Simulation summary

[optB88-vdW//rev-vdW-DF2] HCOOH* → HCO* + OH* over Ir(111) precovered with acetylacetonate at 1.9 nm⁻², 1.61 nm² cell, acac: acetylacetonate (remark: the same calculation in rev-vdW-DF2 missed its lab check on clean surfaces' barriers): Ea from the adsorbed reactant = 0.30 eV, reverse Ea relative to isolated adsorbed products = 0.36 eV
[RPBE//rev-vdW-DF2] SiH3CH3* → SiH2CH3* + H* on Si-terminated NbSi2(10-12) with 13.7 Si/nm² preadsorbed, A = 1.53 nm² (remark: the layer has a lower arrangement that the search missed; the reactant is unbound in this method, so this means little): Ea from the adsorbed reactant = 0.85 eV
[rev-vdW-DF2] reaction Ta(NH2)Cp(CO)3* → TaCp(CO)3* + NH2* on N-terminated ε-TaN(10-11) (remark: this method missed its lab check): Ea from the adsorbed reactant = 0.00 eV
[r²SCAN+rVV10//rev-vdW-DF2] surface reaction Mo(CH2CHCHCH2)2(CH2CHCHCH)_ads → Mo(CH2CHCHCH2)2_ads + CH2CHCHCH_ads over Mo(110) (remark: the same calculation in rev-vdW-DF2 missed its lab check): Ea from the adsorbed reactant = 2.09 eV
[RPBE//rev-vdW-DF2] the reaction Hf(NH3)Br* → HfBr* + NH3* on Hf/N-terminated HfN(100): Ea from the adsorbed reactant = 0.94 eV
[rev-vdW-DF2] SiF3N(CH3)2* dissociating to N(CH3)2* + SiF3* on Mo/Si-terminated tetragonal MoSi2 (110) (remark: this method missed its lab check; DFT didn't follow the whole path): Ea from the adsorbed reactant = 0.39 eV, saddle-point energy with respect to the gaseous reactant = -0.35 eV
[RPBE//rev-vdW-DF2] the reaction Ru(acac)3* → Ru(acac)2* + acac* on Ru(0001) precovered with 15.7 Zn per nm², 1.59 nm² cell, acac: acetylacetonate (remark: DFT didn't follow the whole path; the reactant is unbound in this method, so this means little): Ea from the adsorbed reactant = 2.62 eV
[RPBE//rev-vdW-DF2] AlH(CH3)2Cl(ads) → AlH(CH3)2(ads) + Cl(ads) on Al/Cu-terminated η2-CuAl(001) in the b < c < a axis setting: Ea from the adsorbed reactant = 0.53 eV